DFT results

- monoclinic Ni5Ge3 in C2/c, uniaxial [001] strain of -2%: DFT (PBEsol) atomic volume 11.9 Å3/atom
- ZrVSe4 in Pc, -0.8% biaxial strain in the (001) plane: DFT (PBEsol) magnetic moment per atom 0.17 μB per atom